DFT results

1. Ca2PI [R-3m]: r2SCAN+rVV10 adhesion energy per unit area on Ag(001) calculated with r2SCAN+rVV10 0.31 J/m^2, γ_int with Ag(001) (r²SCAN+rVV10) 1.44 J/m^2, Wad/W_coh with Ag(001) (r²SCAN+rVV10) 0.12
2. cesium fluorosulfite (CsSO2F) [No. 11]: r2SCAN+rVV10 adhesion energy per unit area on Ag(001) calculated with r2SCAN+rVV10 0.34 J/m^2, γ_int with Ag(001) (r²SCAN+rVV10) 1.09 J/m^2, Wad/W_coh with Ag(001) (r²SCAN+rVV10) 0.13
3. Al2Ti3O [No. 213]: r2SCAN+rVV10 adhesion energy per unit area on Ag(001) calculated with r2SCAN+rVV10 2.59 J/m^2